Formula, Symmetry, Theory, Result, experimental value
Ba1 O6 Ti1 Y2, C2/m, r2SCAN meta-GGA, mass per unit volume 4.89 g cm⁻³; decomposition energy ΔEd (compound minus competing phases) 103 meV atom⁻¹; atomisation energy per atom 6.74 eV per atom, -
Zn2Au2O3, P-1, r2SCAN meta-GGA, mass per unit volume 10.20 g cm⁻³; decomposition energy ΔEd (compound minus competing phases) 38 meV atom⁻¹; atomisation energy per atom 3.56 eV per atom; density of states at the Fermi level 0.07 per eV per atom, -
MnFeHfN3, Pmn21, r2SCAN meta-GGA, mass per unit volume 7.92 g cm⁻³; decomposition energy ΔEd (compound minus competing phases) 79 meV atom⁻¹; atomisation energy per atom 5.65 eV per atom, -
Au3 Bi2 Cs3, C2/c, r2SCAN meta-GGA, mass per unit volume 7.00 g cm⁻³; decomposition energy ΔEd (compound minus competing phases) 43 meV atom⁻¹; atomisation energy per atom 2.53 eV per atom, -
Ni3 O5 Sn1, P21/c, r2SCAN+U+rVV10, mass per unit volume 6.77 g cm⁻³; decomposition energy ΔEd (compound minus competing phases) 40 meV atom⁻¹, -
Ag5 N1 O1 P1 Sb1, P1, r2SCAN+rVV10, mass per unit volume 7.83 g cm⁻³; decomposition energy ΔEd (compound minus competing phases) 85 meV atom⁻¹; atomisation energy per atom 3.67 eV per atom; density of states at the Fermi level 0.19 per eV per atom, -
O4 Si1 Zn2, P21/c, r2SCAN meta-GGA, mass per unit volume 4.97 g cm⁻³; atomisation energy per atom 4.91 eV per atom, "O4 Si1 Zn2 (willemite, R-3): density 4 g/cm³"
O4 Sr2, P42, r2SCAN meta-GGA, mass per unit volume 3.10 g cm⁻³; atomisation energy per atom 4.24 eV per atom, "O4 Sr2 (tetragonal, I4/mmm): density 4.78 g/cm³ (298 K)"
Ni2PtO4, Cmmm, r2SCAN+U, mass per unit volume 8.20 g cm⁻³; decomposition energy ΔEd (compound minus competing phases) 28 meV atom⁻¹, -
TcOsB4, P-6m2, r2SCAN meta-GGA, mass per unit volume 10.24 g cm⁻³; decomposition energy ΔEd (compound minus competing phases) -33 meV atom⁻¹; atomisation energy per atom 6.91 eV per atom; density of states at the Fermi level 0.14 per eV per atom, -
ScZn4Ge2, Pnma, r2SCAN meta-GGA, mass per unit volume 6.27 g cm⁻³; atomisation energy per atom 2.73 eV per atom; density of states at the Fermi level 0.181 per eV per atom, -
Be2 Ca2 Lu1 Si3, Cmcm, DFT (PBEsol), mass per unit volume 3.95 g cm⁻³; density of states at the Fermi level 0.55 per eV per atom, -
Mn2FeGe, I-4m2, r2SCAN meta-GGA, mass per unit volume 7.63 g cm⁻³; decomposition energy ΔEd (compound minus competing phases) 30 meV atom⁻¹; atomisation energy per atom 3.86 eV per atom; density of states at the Fermi level 0.44 per eV per atom, -
MgIn2Te4, I-4, r2SCAN+rVV10, mass per unit volume 5.15 g cm⁻³; decomposition energy ΔEd (compound minus competing phases) -11 meV atom⁻¹; atomisation energy per atom 3.05 eV per atom, "MgIn2Te4 (β-Cu2HgI4 type, I-42m): density 5.39 g/cm³"
Co2 Hf1 O6 Sn1, R3, r2SCAN+U+rVV10, mass per unit volume 7.50 g cm⁻³; decomposition energy ΔEd (compound minus competing phases) 31 meV atom⁻¹, -
Ge1 O7 Ru2, C2/c, r2SCAN+U, mass per unit volume 6.29 g cm⁻³; decomposition energy ΔEd (compound minus competing phases) 78 meV atom⁻¹, -